Simulation summary

When As-site Sb (Sb<sub>As</sub>) (site 3 of 3) in As<sub>4</sub>AuCu<sub>3</sub>La<sub>2</sub> (C222, orthorhombic) (1 in 12) is calculated with DFT-r2SCAN, the DOS within ~0.4 eV of E<sub>F</sub> is 0.208 states/eV per atom.

We ran DFT-PBEsol on the Ni<sub>3</sub>O<sub>6</sub>Tl(010) surface (C2/m, monoclinic) (16.9 Å film) (remark: doubtful) and found that its work function φ is 5.48 eV.

We ran vdW-DF2 on the (11-20) surface of Ti2Ru4PtAl3 (R3m) (6.4 Å film) and found that its DOS within ~0.2 eV of E<sub>F</sub> is 0.678 states/eV per atom.

We ran DFT (LDA) on the (110) surface of Sc2RuSn (P4/mmm) (4.5 Å film) and found that its DOS within ~0.2 eV of E<sub>F</sub> is 0.739 states/eV per atom.